crystal, symmetry, functional, remark, density of electronic states g(E) within roughly 0.2 eV on either side of the Fermi level [states/eV per atom], spin polarisation near the Fermi level [%], highest spin magnetic moment among all atomic sites [μ_B]
GdCo₂Ge₂, I4/mmm, DFT-HSE06, not the ground state; doubtful: the cell isn't fully relaxed, 0.253, -0.80, 7.046